DFT results

| Formula | System | Functional | Remark | Result |
|---|---|---|---|---|
| interstitially dissolved F at the [11̄0] symmetric tilt Σ3 (112) grain boundary in CsCl-type RhAl | 1 solute atom per 0.87 nm² | r²SCAN | not checked against measurements | Rice-Wang embrittlement energy per solute atom, signed negative for embrittlers and positive for cohesion enhancers, solute at its lowest-energy site on either fracture surface -3.66 eV; ΔW_sep (solute at its lowest-energy fracture-surface site) -0.67 J m-2; free-surface segregation energy ΔE_seg^FS in RhAl, relative to the solute on an interstitial bulk site, for the most stable site on either fracture surface (negative = segregation favored) -5.27 eV |
| first intermediate in the H₂SO₄-assisted hydrolysis of the Si-N bond of the silicon nitride cluster model Si(NH₂)₂(OH)-NHSiH₃ in aqueous solution | 3 further explicit waters, etchant at 1 mol/L, its parts already together, associative path; at this point: adduct | ωB97M-V/SMD//B3LYP-D4 | - | Si–N(leaving group) Wiberg bond index 0.83; q_IAO(central Si) 1.79 e; IAO-derived partial atomic charge on the N being displaced -1.18 e |